Simulation summary

## Cu2CaO3 [Pmmn, no. 59], (110) face, a half layer of O termination above Cu, O and Ca, from the bulk band edges
HSE06 results
ionization potential: 6.47 eV

## TaGa2SbO8 [Cmmm, no. 65], (010) face, 2 O termination above Ga2TaSbO4, from the bulk band edges
HSE06 results
ionization potential: 8.51 eV